Crystal & Space group & Case & Functional & Remark & Result \\
\hline
MnTeO3 & P21/c, No. 14 & - & mTASK & not the ground state & maximum local spin moment 4.640 μ_B \\
ScCa2SbO6 & P4/mmm, No. 123 & - & DFT-PBEsol & - & ΔHf -2.63 eV per atom \\
Al3InAs2P2 & Pm, No. 6 & - & DFT-r2SCAN & doubtful & conduction-band effective mass 0.33 m0 \\
CdAg2AuSc4 & R-3m, No. 166 & - & DFT-HSE06 & - & ΔHf -0.46 eV per atom \\
Zr2Ta4Mo2Si3Ge & C2 & - & N12 & - & ΔHf -0.62 eV per atom \\
Ag4Cl2IBr & Aem2, No. 39 & - & DFT-PBEsol & - & ΔHf -0.38 eV per atom \\
C6H14N8NiO2 & P21/c, No. 14 & - & DFT-HSE06 & - & theoretical minimum vertical band gap 3.090 eV \\
CrCuSr2O3S & Pmmn, No. 59 & uudd state & DFT-HSE06 & - & maximum local spin moment 2.767 μ_B \\
Co3Mo2 & P3m1, No. 156 & P = 12 GPa & DFT-PBEsol & doubtful & total magnetic moment per atom 0.41 μ_B/atom \\
Cd5BeTe6 & P3m1, No. 156 & - & DFT-r2SCAN & - & conduction-band effective mass 0.11 m0 \\
Pb3Sn3SSe5 & P3m1 & - & DFT-r2SCAN & - & ΔHf -0.54 eV per atom \\
ordered Sn0.5Ge0.125Si0.375 & Cm, No. 8 & biaxially strained by +0.8% in the (001) plane & DFT-PBEsol & - & theoretical Eg 0.00 eV \\